We ran DFT (r2SCAN) on the point defect Ga_Zn in cubic AlZnY2 in No. 225 (1/8 substitution) and found that its DOS within ~0.4 eV of E_F is 0.544 states/eV per atom.

We ran DFT-PBEsol on the point defect V_La^{×} (site 1 of 2) in monoclinic Zn7Cu4La3 in No. 12 (28-site supercell) (remark: doubtful: it relaxed to a cell whose proportions differ from the given one's by over 8%) and found that its DOS within ~0.4 eV of E_F is 0.531 states/eV per atom.

We ran DFT (r2SCAN) on tetragonal NbTa4Se4 in No. 87 and found that its DOS within ~0.4 eV of E_F is 0.482 states/eV per atom and its mixing energy relative to Nb5Se4 and Ta5Se4 in the I4/m structure is 19.96 meV per atom.

When the point defect N_i^{×} in monoclinic Cu4Te2S in No. 11 (28 atoms per supercell, pure elements as reference) is calculated with AM05 (remark: doubtful: it includes the strain energy of another functional's geometry), the defect formation energy is 1.48 eV.